AlAs$_2$B [Amm2] was studied in rev-vdW-DF2 (remark: doubtful), where its b lattice parameter equals 7.088 Å.

Al$_2$GaInN$_4$ [Pm] was studied in DFT-r2SCAN, where its calculated direct gap E$_g$,dir equals 2.115 eV.

CdSe$_3$Th [Cmcm] was studied in DFT-PBEsol, where its formation energy equals -1.24 eV atom⁻¹.

silicon(IV) oxide [C2] (-3% axial strain along [010] at fixed cross-section) was studied in PBE+D3(BJ) (remark: doubtful), where its harmonic average of the effective mass of holes over crystal directions equals 4.629 m₀.